Computed values

bare NiSi(010), in the setting Pnma, whose b is the shortest axis, Cl atom (bonded to W) of intact adsorbed WCl5, coverage 0.89 per nm² | r²SCAN on r²SCAN+rVV10 geometries (remark: the thin slab distorts; the surface is metastable, as it has a lower form; at best metastable, as a reacted form is lower) | atoms-in-molecules (AIM) charge on Cl in the ground state -0.51 e
anatase TiO2(001) hydroxylated to 4.7 terminal OH groups/nm², Cl atom (in Cl3Si; bonded to Si; one of 3 alike) of the adsorbed product of the step O-H* + SiCl4 → O-SiCl3* + HCl, coverage 0.78 per nm² | r²SCAN on r²SCAN+rVV10 geometries (remark: the real surface's full reconstruction is left out; the product may have lower forms) | atoms-in-molecules (AIM) charge on Cl in the ground state -0.73 e | final-state Bader charge of Cl, including the core-hole charge 0.05 e | Bader electron gain ΔN of the adsorbate in response to core ionization (overestimates the transferred charge) 0.10 | CLS_max − CLS_min for Cl 2p3/2 over like atoms (initial state) 0.23 eV